Calculated properties

compound & case & method & remark & O K-edge σ_abs at peak 1 of 3 [Mb] & σ_peak (O K-edge, 2nd of 3 peaks) [Mb] & maximum cross-section of the 3rd of 3 peaks in the O K-edge absorption spectrum [Mb] \\
\hline
a-InGaZnO4 (low density, 5.24 g/cc) & O atom (neighbours In at 2.12 Å (which has 4 O), In at 2.15 Å (5 O), Zn at 2.15 Å (4 O); 2.22 Å from the defect) at an O vacancy (charge +2; the missing O was bonded to 1 In, 1 Ga and 1 Zn; nearest metals In at 1.8 Å, Zn at 2.1 Å, Ga at 2.5 Å, Zn at 2.8 Å and Zn at 3.1 Å), spectrum broadened by 1 eV, photon energies calibrated using the experimental ZnO peak & r2SCAN with half a core hole & not checked against measurements; a learned potential made the glass; includes a lasting rearrangement of the glass & 1.14 & 1.01 & 0.60 \\